When $\mathrm{C_{i}}$ diffusion in titanium monosilicide (Pnma, no. 62) (highest saddle point along the three-dimensional migration path, C adjacent to 2 Ti and 3 Si) is calculated with DFT-r2SCAN, the minimum C-Ti distance is 1.92 Å, the minimum C-Si distance is 1.95 Å, the C offset from the nearest ideal Ti position is 1.60 Å and the C jump distance is 3.26 Å. We ran DFT-r2SCAN on C migration by the interstitial mechanism in Ti2N (P42/mnm) (at rest C takes a site of N and pushes that atom out, at the highest saddle for diffusion in three dimensions, C next to 3 Ti, host N displaced off the lattice sites) and found that its minimum C-Ti distance is 1.91 Å, its d(C–V_N) with the vacancy at the nearest ideal N site is 1.29 Å and its C jump distance is 2.21 Å.